Simulation summary

La₂Ni₂Zn intermetallic in Immm, #71, r2SCAN-relaxed structure, a < b < c by LAK => average Fermi velocity 3.81 ×10⁵ m/s
LaPt2Ge2 in P21/c, r2SCAN structure, axes b < c < a by DFT-PBEsol => average Fermi velocity 4.60 ×10⁵ m/s